vdW-DF-cx run on trigonal Bi₂In₂Te₅ [P3̄m1] finished: computed band gap = 0.00 eV
r2SCAN run on (112̄0) trigonal Co₃Al₂Si surface [P3̄m1] finished: work function = 4.81 eV
the study of a defect (r2SCAN, against HSE06's band edges) run on orthorhombic MgB₇ [Imma], Cr_B finished: defect's formation energy in mid-gap, under the growth that favours it = 3.87 eV
r2SCAN+D4 run on Nb, spin-restricted finished: formation energy = 0.00 eV/atom
r2SCAN run on orthorhombic Hf₂ZrSb [Cmcm] finished: formation energy = -0.49 eV/atom
HSE06 run on tetragonal Ag₂HgSnTe₄ [I4̄2m] finished: computed least direct gap = 0.29 eV, computed band gap with spin-orbit coupling = 0.00 eV, density = 6.37 g/cm³, energy above competing phases = -9 meV/atom
r2SCAN+U+rVV10 run on tetragonal Ca₂NiO₃Cl [P4/nmm] finished: shear modulus = 48 GPa, Young's modulus = 118 GPa
r2SCAN run on tetragonal Sc₄HfN₅ [I4/mmm] finished: net magnetic moment = 0.00 μB/atom